HSE06-D3(BJ)//r2SCAN+rVV10 with a ωB97M-V cluster correction predicts that the etch step H2O2(g) → H2O (near the surface, with no covalent bond to it) + O (on the site's own Si and its neighbour Si), with the surface's Si-Si (the named bond) parted (the first reaction of H2O2 near the Si-Si chain bond of (*Si)(*SiH)SiF2; once the site has reacted with 1 HF) on H-terminated Si(110) (one H per surface Si atom) (in-plane cell area of 1.25 nm²) (remark: r2SCAN+rVV10 missed its lab check on barriers; another bond may react more easily) has a barrier height ΔE‡ above the adsorbed pre-reaction complex of 0.82 eV, a transition-state energy relative to the separated reactants of 0.51 eV and an Ea,rev of 6.25 eV. HSE06-D3(BJ)//r2SCAN+rVV10 predicts that the etch step (*O)SiF3 + HF(g) + H2O(g) → *OH + H2O(g) + SiF4(g) (HF breaking the last Si-O back bond, with H2O as the proton's relay; once the site has reacted with 2 HF) on amorphous SiO2 with an OH coverage of 4.1 nm⁻² (initial bond lengths at one Si site: Si–F 1.57, 1.57, 1.57 Å, Si–O 1.59 Å, cell area 1.45 nm²) (remark: r2SCAN+rVV10 missed its lab check on barriers; one patch of a glass that a learned potential made; one site of one small amorphous model; the surface is metastable, as it has a lower form) has a barrier height measured from the adsorbed state of 0.61 eV, a transition-state energy relative to the separated reactants of -0.84 eV, an ETS − E_intermediate for the reverse step of 0.14 eV and an overall energy barrier, desorption included (largest energy rise from any state to any later state) of 1.43 eV.